Computed values

A freestanding [110]-oriented nanowire, 0.61 nm in diameter, of niobium arsenide (I4_1md) (8 atoms per repeat, as Nb4As4) was studied in PBEsol on rescaled r²SCAN geometries (remark: not checked against measurements; partly reconstructed from the ideal cut), where its excess energy over the bulk crystal (0 K) equals 0.823 eV/atom and its excess energy per nominal surface area (0 K) equals 1.15 J/m².
perovskite-structured GdScO3 ((001) film at -1% biaxial strain, space group P21/m) was studied in DD-PBE0 on r²SCAN+rVV10 geometries (remark: not checked against measurements; 4f levels left out), where its theoretical band gap equals 6.59 eV.
The reaction N-H* + HfBr4 → N-HfBr3* + HBr (first ligand exchange) on β-Si3N4(0001) surface with 6.0 NH2/nm² and 6.0 NH/nm² (1.50 nm² cell) was studied in transition-state theory on RPBE//r²SCAN+rVV10 (remark: r2SCAN+rVV10 missed its lab check on barriers; a lower path may exist; the products lie above the transition state), where its log10 of the rate of crossing the barrier in s⁻¹ (from the gas at 1 Torr, per free site, 100 °C) equals -15.4, its log10 of the rate of crossing the barrier in s⁻¹ (from the gas at 1 Torr, per free site, 200 °C) equals -12.3, its log10 of the rate of crossing the barrier in s⁻¹ (from the gas at 1 Torr, per free site, 300 °C) equals -10.3 and its log10 of the rate of crossing the barrier in s⁻¹ (from the gas at 1 Torr, per free site, 400 °C) equals -8.9.
Within GGA-PBEsol, wurtzite Al0.75Sc0.25N with Si on 6.25% of the cation sites and compensating vacancies on 2.08% of the cation sites ((0001) film at +3% biaxial strain, one quasi-random Al32Sc12Si3N48 cell, single domain) (remark: not checked against measurements) is found to have an elastic constant C11 of 275 GPa, an elastic constant C12 of 118 GPa, an elastic constant C13 of 113 GPa, an elastic constant C33 of 113 GPa and an elastic constant C44 of 112 GPa.